Calculated properties

crystal; symmetry; case; functional; remark; result
SiBiTe3; P-31m, no. 162; -; r²SCAN+rVV10; doubtful: it includes the strain energy of another functional's geometry; energy of formation -0.22 eV per atom
(100) Al2CoMn2B2 surface; Cmmm, no. 65; 5.7 Å thick film; r2SCAN; -; calculated band gap 0.00 eV
(101) Mg2Sr3 surface; P4/mmm, no. 123; 12.3 Å thick film; HSE06; -; work function 2.82 eV
Ca2NH (calcium nitride hydride); Fd-3m, no. 227; -; HSE06; -; energy of formation -0.81 eV per atom
TlO3Br; R3m, no. 160; -; HSE06; doubtful; hole mass (harmonic mean over directions) 1.298 m_e
Cu7P; Fm-3m, no. 225; H_i^0 defect, 32 atoms/cell; r2SCAN; -; density of states within about 0.4 eV of the Fermi level 0.270 states/eV per atom
Pt4IrCo3Si4; I-42m, no. 121; -; SevenNet-l3i5 (machine-learned potential); -; energy of formation -0.58 eV per atom
RhAsTe; -; slab model of the (001) surface, approximately 12 Å thick, with Sb on the outermost As sites; PBEsol; -; electron affinity 4.63 eV